{"compound": "amorphous Ta2O5 with 4.7 OH/nm²", "system": "aniline adsorbed, in-plane cell area 1.27 nm²", "method": "transition-state theory on r2SCAN+rVV10", "remark": "not checked against measurements; one patch of a glass that a learned potential made; the slab has a lower form", "Arrhenius activation energy Ea,des for desorption of the intact molecule, T = 250 °C [eV]": 1.35, "log10(ν_des / s⁻¹) for desorption of the intact molecule at 250 °C": 18.0, "log10 of the rate coefficient for molecular desorption in s⁻¹ at 150 °C": 1.9, "log10 of the rate coefficient for molecular desorption in s⁻¹ at 250 °C": 5.0, "log10 of the rate coefficient for molecular desorption in s⁻¹ at 350 °C": 7.1, "log10 of the rate coefficient for molecular desorption in s⁻¹ at 450 °C": 8.6}
{"compound": "the reaction Al(CH3O)Cl* → Al(CH3O)* + Cl* on Al-terminated Al3Ta(110)", "method": "harmonic transition-state theory on optB88-vdW//rev-vdW-DF2", "remark": "the same calculation in rev-vdW-DF2 missed its lab check on barriers", "log10(kf/s⁻¹) at 200 °C": 4.6, "log10(kf/s⁻¹) at 300 °C": 6.1, "log10(kf/s⁻¹) at 400 °C": 7.1, "300 °C reverse rate constant per site at unit coverages, log10(k/s⁻¹)": 13.1}
{"compound": "molybdenum", "space_group": "#229", "system": "relaxed shear on the (112) plane in the [-1-11] direction at a fixed hydrostatic pressure of −2 GPa, stress and strain measured from equilibrium at that pressure", "method": "r2SCAN meta-GGA", "strain normal to the shear plane at 17.5% shear strain [%]": 0.4, "strain normal to the shear plane at 19.2% shear strain [%]": 0.6, "strain normal to the shear plane at 21% shear strain [%]": 0.9}
{"compound": "dissociation of adsorbed CH3CCH into adsorbed CH2CCH and H on Cu(111)", "method": "harmonic transition-state theory on RPBE//rev-vdW-DF2", "log10(kf/s⁻¹) at 200 °C": -2.5, "log10(kf/s⁻¹) at 300 °C": 0.2, "log10(kf/s⁻¹) at 400 °C": 2.1, "300 °C reverse rate constant per site at unit coverages, log10(k/s⁻¹)": 7.0, "log10 of the reactive sticking probability at 300 °C": -12.9}
{"compound": "gaseous GaMe3(OMe2)", "system": "name: (dimethyl ether)trimethylgallium", "method": "binary-encounter-Bethe (BEB) theory on Hartree-Fock orbitals with an ωB97M-V threshold", "remark": "not checked against measurements", "peak total electron-impact ionisation cross-section [Å²]": 19.5, "position of the maximum in the electron ionisation cross-section [eV]": 76}
{"compound": "B on N's site beside a vacancy of N in free-standing monolayer h-BN", "method": "HSE06 hybrid DFT", "remark": "depends on the cell's size; not checked against measurements", "E_bind for neutral defects (energy released on pairing) [eV]": 2.03}
{"compound": "low quartz (silicon dioxide)", "system": "C-vacancy pair (CSi–VSi), net charge 0 e", "method": "r2SCAN meta-GGA", "q_Bader(O) for one atom 3.8 Å from the defect center [e]": -1.40, "q_Bader(O) for one atom 3.9 Å from the defect center [e]": -1.62, "q_Bader(O) for one atom 4.1 Å from the defect center [e]": -1.61}
{"compound": "reaction H2* + Cl* → HCl* + H* on Ru/Si-terminated CsCl-type RuSi(110)", "method": "harmonic transition-state theory on optB88-vdW//rev-vdW-DF2", "remark": "the same calculation in rev-vdW-DF2 missed its lab check on barriers", "log10(kf/s⁻¹) at 200 °C, per site at unit coverages": 5.4, "log10(kf/s⁻¹) at 300 °C, per site at unit coverages": 6.6, "log10(kf/s⁻¹) at 400 °C, per site at unit coverages": 7.5, "300 °C reverse rate constant per site at unit coverages, log10(k/s⁻¹)": 10.9}
{"compound": "O_i in low-density a-InGaZnO4 (ρ = 4.75 g/cm³)", "system": "at a site where it rests at charge 0 as a peroxide ion, with O bonded to Zn at 1.95 Å, In at 2.15 Å, and O bonded to Zn at 2.12 Å, In at 2.29 Å, In at 2.31 Å", "method": "HSE06 hybrid DFT", "remark": "a learned potential made the glass; not checked against measurements, and a related check on crystals missed; a single hole may be bound too weakly; one site in one model", "U_eff [eV]": -0.32}
{"compound": "P21/c Hf0.5Zr0.5O2 with 12.5% of the cations replaced by Ga, charge-balanced by O vacancies at 3.12% site concentration", "system": "polar-phase (001) in-plane lattice, ε∥ = -2%, this phase in its lowest-energy epitaxial orientation, single quasirandom Hf14Zr14Ga4O62 supercell", "method": "r2SCAN+rVV10", "remark": "not checked against measurements", "εr^S (static, mean)": 17.3, "static κ normal to the film at fixed strain, long axis out-of-plane, 2-fold axis in-plane": 15.5, "ε∞ (mean)": 4.63, "smallest principal value of εr^S (static)": 15.2, "ε2^S (static, ε1^S ≤ ε2^S ≤ ε3^S, principal values)": 18.0, "largest principal static dielectric constant at fixed strain": 18.9}
{"compound": "platinum dialuminide(1 0 0)", "space_group": "#225", "system": "outer planes as cut: Al2/Pt/Al2/Pt at depths of 0.0/1.5/3.0/4.4 Å", "method": "optB88-vdW//rev-vdW-DF2", "remark": "not checked against measurements", "surface energy per unit area (at mid-range chemical potentials) [J/m2]": 1.6}
{"compound": "t-ZrO2 (101) slab in vacuum (P42/nmc, 2 cation layers)", "system": "3.6 x 3.6 x 5.2 Å reference cell for hkl, uncovered surfaces", "method": "one-shot HSE06 on r2SCAN+rVV10 orbitals and geometries", "remark": "not checked against measurements; the k-mesh can miss a band edge", "electron affinity E_vac − EC (bulk EC, avg. of both faces) [eV]": 2.54}